Simulation summary

When SiH₄ (C2/c) (under 4 GPa) is calculated with rev-vdW-DF2, the absorption edge at α = 10 μm⁻¹ is 6.035 eV, the reflectivity R(λ = 589 nm) is 10.33 %, the 589 nm refractive index is 1.947, the k (589 nm) is 0.000, the 193 nm refractive index is 3.374 and the k (193 nm) is 0.629.